shorted parallel-plate capacitor made of (0001)-oriented WZ Al$_{0.67}$Sc$_{0.33}$N and (001)-oriented, rhodium-terminated RhAl electrodes, 8 cation planes thick, ordered alloy with zigzag chains of the rarer cation, CsCl-type RhAl strained to fit the film, abrupt single-domain model, polarized from bottom to top, with one N moved from the film's outermost layer into the electrode at the top interface, one per 83 Å², neutral cell
functional: r2SCAN+rVV10
remark: not checked against measurements; the electrode is strained by up to 5.3%
energy to move that N into the electrode: 4.51 eV
number of electrons that the defect gives the bottom electrode's own atoms (Bader): -0.15
number of electrons that the defect gives the top electrode's own atoms (Bader): -0.57
Bader charge of the moved N: -2.06 e
depth of the moved N past the electrode's first metal plane: 1.30 Å